Crystal	Case	Functional	Remark	Result
vacuum-separated HfO2 (100) slab containing 6 cation planes and constructed from the nonpolar orthorhombic structure (space group Pbcn)	planes indexed using lattice constants 4.9, 5.7, 5.2 Å, surface oxygen replaced by NH, 1 on each face of the 30 Å² cell	one-shot HSE06 on r2SCAN+rVV10 orbitals and geometries	this method missed its lab check; sensitive to the arrangement of H; the k-mesh can miss a band edge	ionization energy (IE) from the bulk VBM to the mean vacuum level of the two faces 7.66 eV
a free-standing (-111) film of 3 cation layers cut from monoclinic (P21/c) Hf0.5Zr0.5O2	Hf and Zr in alternate planes, with 4 H2O taken up on each face per 44 Å² cell	one-shot HSE06 on r2SCAN+rVV10 orbitals and geometries	not checked against measurements; some molecules are loosely bound and turn easily; sensitive to the arrangement of H; the k-mesh can miss a band edge	ionisation energy (mean of both faces) 6.36 eV; χ (mean of both faces) 0.65 eV; theoretical E_gap (counting any surface states) 5.71 eV